First-principles data

Calculations on randomly distributed Mo_Ni substitutional defects in orthorhombic nickel silicide NiSi (space group No. 62) (Ni-site fraction 6%, overall site fraction 3.1/100) with r²SCAN on PBEsol geometries (remark: a cell changed shape, which a film might not allow) yield an approximate Ni share of the projected DOS at the Fermi level of 72 %, an approximate Si share of the projected DOS at the Fermi level of 17 % and an approximate Mo share of the projected DOS at the Fermi level of 11 %. With r²SCAN on PBEsol geometries, we obtain for randomly distributed Zn_Al substitutional defects in cubic Al (space group No. 225) (defect-to-lattice-site ratio 5.8:100) an approximate Al share of the projected DOS at the Fermi level of 90 % and an approximate Zn share of the projected DOS at the Fermi level of 10 %. Calculations on randomly distributed Ru_Rh substitutional defects in cubic Rh (space group No. 225) (defect-to-lattice-site ratio 25.0:100) with r²SCAN on PBEsol geometries yield an approximate Rh share of the projected DOS at the Fermi level of 75 % and an approximate Ru share of the projected DOS at the Fermi level of 25 %. With r²SCAN on PBEsol geometries, we obtain for randomly distributed Al_Cu substitutional defects in trigonal intermetallic Cu2Al3 (space group No. 164) (Cu-site fraction 15%, overall site fraction 6.0/100) (remark: a cell changed shape, which a film might not allow; it may no longer have this structure) an approximate Al share of the projected DOS at the Fermi level of 41 % and an approximate Cu share of the projected DOS at the Fermi level of 59 %. Calculations on the amorphous phase of Ru36Al54N10 (melted and then quenched) with r²SCAN on PBEsol geometries (remark: a learned potential made the glass) yield an approximate Ru share of the PDOS at EF of 92 %, an approximate Al share of the PDOS at EF of 6 % and an approximate N share of the PDOS at EF of 2 %. Calculations on randomly distributed Zn_Cu substitutional defects in cubic Cu (space group No. 225) (defect-to-lattice-site ratio 25.0:100) with r²SCAN on PBEsol geometries yield an approximate Cu share of the projected DOS at the Fermi level of 83 % and an approximate Zn share of the projected DOS at the Fermi level of 17 %.